MACE-MPA-0 (machine-learned potential) run on NiRh3Al8 [Pm-3m] finished: formation energy = -0.6 eV per atom
PBEsol run on Ca6Sc2N2Bi3Sb [C2] finished: formation energy = -1.2 eV per atom
rVV10 run on MnCoO4 [C2/m] (remark: doubtful) finished: formation energy = -1.4 eV per atom
r2SCAN+SOC run on MgIrP [P21/c] (remark: doubtful: it includes the strain energy of another functional's geometry) finished: formation energy = -0.7 eV per atom